Relaxed structures from a DFT study of these cases:
- a 2-atom Pd cluster on Si(100)-(2×1), with one H on each dimer atom
- a single Pd adatom on Si(100)-(2×1), with one H on each dimer atom
- a 3-atom Pd cluster on Si(100)-(2×1), with one H on each dimer atom

They can include metastable forms and reference structures, such as a clean host or a free molecule. Learned potentials proposed many of the starting structures, and made any amorphous part.

A slab (H24Pd3Si56), relaxed in rev-vdW-DF2 with the first 32 atoms held:
83
Lattice="10.8715 0 0 0 10.8715 0 0 0 28.8" pbc="T T F"
H 0.804 0.807 2.006
H 6.238 0.805 2
H 1.911 1.913 2.006
H 7.349 1.916 2
H 3.522 3.525 2.006
H 8.956 3.523 2
H 4.629 4.631 2.006
H 10.066 4.633 2
H 0.802 6.241 2
H 6.24 6.243 2.006
H 7.347 7.349 2.006
H 1.913 7.351 2
H 3.52 8.959 2
H 8.958 8.961 2.006
H 4.631 10.069 2
H 10.064 10.067 2.006
Si -0.001 0.001 2.928
Si 5.434 0.001 2.928
Si 2.716 2.719 2.928
Si 8.152 2.719 2.928
Si -0.001 5.437 2.928
Si 5.434 5.437 2.928
Si 2.716 8.155 2.928
Si 8.152 8.155 2.928
Si 4.076 1.36 4.287
Si 9.511 1.36 4.287
Si 1.358 4.078 4.287
Si 6.793 4.078 4.287
Si 4.076 6.796 4.287
Si 9.511 6.796 4.287
Si 1.358 9.514 4.287
Si 6.793 9.514 4.287
Si 2.688 0.026 5.606
Si 5.445 2.723 5.644
Si 5.437 8.157 5.641
Si 8.144 0.003 5.662
Si 10.85 2.735 5.657
Si 8.202 5.394 5.652
Si 2.694 5.463 5.665
Si 0.016 8.136 5.685
Si 1.342 1.362 6.967
Si 6.835 1.409 7.037
Si 4.066 4.08 6.965
Si 6.846 6.759 6.966
Si 3.964 9.52 6.981
Si 9.501 9.502 7.01
Si 9.541 4.074 7.117
Si 1.365 6.791 7.133
Si 5.228 0.244 8.275
Si 2.65 2.769 8.287
Si 5.468 5.408 8.285
Pd 5.87 8.719 8.279
Si 0.037 10.836 8.304
Si 8.22 8.111 8.405
Si 8.183 2.71 8.513
Si 0 5.435 8.542
Si 2.767 8.158 8.519
Pd 7.31 0.715 9.79
Si 9.674 1.245 9.824
Si 3.966 1.575 9.791
Si 1.412 4.035 9.812
Si 6.743 4.109 9.771
Si 4.233 6.734 9.796
Si 1.363 9.568 9.786
Si 9.483 6.813 9.874
Si 7.036 9.218 10.353
Pd 4.877 10.297 10.482
Si 2.248 0.494 11.042
Si 4.92 3.304 11.041
Si 3.204 4.995 11.005
Si 0.533 2.234 11.054
Si 7.738 5.768 11.083
Si 10.552 8.556 11.065
Si 5.961 7.385 11.314
Si 8.919 10.295 11.278
H 5.285 2.883 12.436
H 8.189 5.263 12.426
H 2.814 5.419 12.394
H 0.161 8.148 12.43
H 2.561 0.132 12.471
H 0.154 2.592 12.463
H 5.511 7.487 12.745
H 8.724 10.696 12.71
